Computed values

When a Hf atom (bonded to 1 H at 1.99 Å and 6 O at 2.09 to 2.20 Å; bonded to the added H; 1.4 Å into the amorphous HfO2 from the interface) at an O vacancy with added H (charge -1; 0.3 Å into the amorphous HfO2 from the interface) in a stack of amorphous HfO2 film on amorphous Al2O3 is calculated with DFT-HSE06 (remark: one small model of the interface; includes a wider rearrangement of the stack), the ground-state IAO charge of Hf is 1.51 e.